First-principles data

Within DFT-r2SCAN, Sc₃Cu₄Si₂ in P-62m is found to have a ⟨ε_2^inter⟩ (800–2500 nm) of 20.

LiPb₂BiO₄ in Pmmn was studied in r2SCAN+rVV10, where its in-plane electron mass equals 0.60 mₑ, its electron DOS effective mass equals 0.71 mₑ, its effective density of states at the conduction band edge at 300 K equals 1.5e+19 cm^-3, its energy separation between the two lowest conduction bands equals 0.48 eV, its effective mass (holes) equals 2.0 mₑ and its hole effective mass parallel to the layers equals 2.4 mₑ.

Within r2SCAN+rVV10, C₂₀H₁₀F₂N₂O₂ in P-1 is found to have an elastic modulus c45 of -5.3 GPa, an elastic modulus c46 of 0.6 GPa and an elastic modulus c56 of -0.2 GPa.

Ba₅Al₅Sb in P-6m2 was studied in DFT-r2SCAN, where its n(Ba 5p) per atom summed over filled states equals 6.0, its barycentre of the filled part of the Ba 5p band referenced to the Fermi energy equals -14.45 eV, its n(Al 3p) per atom summed over filled states equals 2.7, its n(Sb 5s) per atom summed over filled states equals 1.8, its barycentre of the filled part of the Sb 5s band referenced to the Fermi energy equals -8.93 eV and its n(Sb 5p) per atom summed over filled states equals 4.8.

Within DFT-r2SCAN, Zr₂Ir₂Sn in P4/mbm is found to have a 450 nm reflectance of 49 %, a 550 nm reflectance of 52 %, a 633 nm reflectance of 52 % and a 650 nm reflectance of 52 %.

Ba5TiN4F2 in Amm2 was studied in DFT-r2SCAN, where its hole eff. mass (b direction) equals 0.88 mₑ, its c-axis hole effective mass equals 1.1 mₑ and its hole mass along the a-axis equals 4.3 mₑ.

Within DFT-r2SCAN, Sc₃Mg₂In in P4/mmm is found to have a d_NN(Sc–In) of 3.09 Å and a d_NN(Sc–Mg) of 3.10 Å.

Bi₂MgSnO₆ in R3 was studied in DFT-r2SCAN, where its calculated min. direct gap equals 3.78 eV and its calculated SOC-corrected band gap equals 3.09 eV.